According to r2SCAN+rVV10 on rescaled r2SCAN geometries, He bound to the Al vacancy in cubic cobalt aluminide (CoAl) in Pm-3m, No. 221 (remark: not checked against measurements; run without spin, though r2SCAN would give the crystal moments) has a log10 of the vacancies per host atom needed to trap half of the He (100 °C) of -52.1, a log10 of the vacancies per host atom needed to trap half of the He (400 °C) of -28.8 and a log10 of the vacancies per host atom needed to trap half of the He (800 °C) of -18.0.
At the r2SCAN level, He bound to the V vacancy in hexagonal vanadium disilicide (VSi2) in P6_222, No. 180 (remark: not checked against measurements) shows a log10 of the vacancies per host atom needed to trap half of the He (100 °C) of -50.9, a log10 of the vacancies per host atom needed to trap half of the He (400 °C) of -28.1 and a log10 of the vacancies per host atom needed to trap half of the He (800 °C) of -17.5.
According to r2SCAN, He trapped at a vacancy of Ti in Ti2AlC in P63/mmc (remark: not checked against measurements; the lone vacancy reconstructs, with one Al atom moved from its own site to a site of Ti) has a log10 of the vacancies per host atom needed to trap half of the He (100 °C) of -25.7, a log10 of the vacancies per host atom needed to trap half of the He (400 °C) of -14.5 and a log10 of the vacancies per host atom needed to trap half of the He (800 °C) of -9.3.
At the RPBE on rescaled r2SCAN geometries level, He bound to the Ta vacancy in cubic tantalum carbide (TaC) in Fm-3m, No. 225 (remark: not checked against measurements) shows a log10 of the vacancies per host atom needed to trap half of the He (100 °C) of -66.7, a log10 of the vacancies per host atom needed to trap half of the He (400 °C) of -37.1 and a log10 of the vacancies per host atom needed to trap half of the He (800 °C) of -23.4.
According to r2SCAN, He trapped at a vacancy of N in Ta2N in P-31m (the lowest of the inequivalent N sites) (remark: not checked against measurements) has a log10 of the vacancies per host atom needed to trap half of the He (100 °C) of -16.0, a log10 of the vacancies per host atom needed to trap half of the He (400 °C) of -9.0 and a log10 of the vacancies per host atom needed to trap half of the He (800 °C) of -5.7.
At the r2SCAN level, He bound to the Ti vacancy in tetragonal dititanium nitride (Ti2N) in P4_2/mnm, No. 136 (remark: not checked against measurements) shows a log10 of the vacancies per host atom needed to trap half of the He (100 °C) of -25.4, a log10 of the vacancies per host atom needed to trap half of the He (400 °C) of -13.9 and a log10 of the vacancies per host atom needed to trap half of the He (800 °C) of -8.6.
At the PBEsol on rescaled r2SCAN geometries level, He bound to the Mo vacancy in orthorhombic molybdenum mononitride (MoN) in Pnma, No. 62 (remark: not checked against measurements) shows a log10 of the vacancies per host atom needed to trap half of the He (100 °C) of -50.2, a log10 of the vacancies per host atom needed to trap half of the He (400 °C) of -28.1 and a log10 of the vacancies per host atom needed to trap half of the He (800 °C) of -17.9.